First-principles data

When Al3CdCu2PS5 in P-4 is calculated with DFT-r2SCAN, the net moment is 0.00 μB/atom.

When Ti3Fe2O8 in P43212 is calculated with r2SCAN+U, the bulk modulus is 127 GPa.

When the (1 0 0) surface of Rh2Lu Laves phase is calculated with RPBE, the adsorption energy of N by RPBE is -0.21 eV, the adsorption energy of O by RPBE is -1.04 eV and the adsorption energy of N less that of O by RPBE is 0.83 eV.

When scandium sesquisulfide (Sc2S3) in Immm (non-spin-polarized) is calculated with DFT-r2SCAN, the energy of formation is -2.18 eV/atom. Measurements on Sc2S3 (Fddd) find a formation enthalpy of -1171.5 kJ/mol (298 K).

We ran DFT-r2SCAN on the (10-14) surface of Al5Pd3 in R-3m and found that its work function is 4.27 eV.

We ran r2SCAN+rVV10 on Ca3GeSe3S in P21 and found that its density is 3.84 g/cm³ and its cohesive energy is 4.56 eV/atom.

When the (10-12) surface of GeSi in P-6m2 is calculated with r2SCAN+rVV10 (remark: may be polar), the surface energy is 1.44 J/m2.

We ran r2SCAN+rVV10 on Ga3ZnNaGeTe4 in P213 and found that its density is 5.30 g/cm³, its energy above competing phases is 61 meV/atom and its cohesive energy is 3.03 eV/atom.

When GdLiGe30Te24Se8 in Cm is calculated with r2SCAN+rVV10, the volume is 26.3 Å³/atom.

When the (0001) surface of Pt2Rh12As7 in R-3 is calculated with DFT-r2SCAN, the work function is 4.73 eV.

When ScCuY2O6 in P-1 is calculated with DFT-r2SCAN, the bulk modulus is 167 GPa.

We ran DFT-r2SCAN on Ru4Na3O12 in P1 and found that its largest atomic moment is 1.26 μB and its magnetisation is 0.00 T.